hexagonal LaRu (space group P63/mmc)
functional: MS-PBEl
remark: doubtful
DOS within ~0.2 eV of EF: 0.494 states/eV per atom

rhombohedral Ta2CoNi3 (space group R-3m)
functional: LDA
remark: doubtful: it includes the strain energy of another functional's geometry
ΔEf: -0.28 eV per atom

monoclinic Al2InSe2S2 (space group Cm)
functional: PET-OMat-S (machine-learned potential)
VRH shear modulus G: 29.46 GPa
VRH Young's modulus: 72.72 GPa
highest zone-center phonon frequency of the computed cell: 326.8 cm-1
ν_VRH: 0.234
isotropic aggregate VP: 4.399 km s⁻¹
transverse wave speed cT in a polycrystalline solid: 2.592 km s⁻¹

cubic ordered Sr0.5Ca0.5Ag (space group Fm-3m)
functional: r2SCAN
minimum optical phonon frequency ω_min at the Γ point (imaginary modes negative): 52.64 cm-1
electron-phonon coupling constant λ: 0.422
electron MFP at room temperature: 7.769 nm

orthorhombic ordered Hf0.5Zr0.5O2 (space group Cmmm)
functional: HSE06
computed band gap: 5.28 eV

rhombohedral BaPbO3 (space group R-3)
functional: SevenNet-0 (machine-learned potential)
ΔEf: -1.73 eV per atom

tetragonal KAcSnPbSe4 (space group I-4m2)
functional: HSE06
CBM effective mass: 0.15 m_e

Cd3InAlS6 (space group R3m), on the lattice of Zn3InAlS6
functional: HSE06+D3(BJ)
computed band gap: 0.99 eV